Calculated properties

With DFT (r2SCAN), we obtain for orthorhombic MgZrGe in Pnma an enthalpy of formation of -0.6 eV per atom.

With DFT (r2SCAN), we obtain for MgPdF4 in I4/mcm an enthalpy of formation of -2.5 eV per atom.

Calculations on hexagonal NaPt in P6₃/mmc with DFT (r2SCAN) yield an enthalpy of formation of 0.0 eV per atom.

Calculations on MgAl2F8 in C222 with r²SCAN+rVV10 yield an enthalpy of formation of -3.8 eV per atom.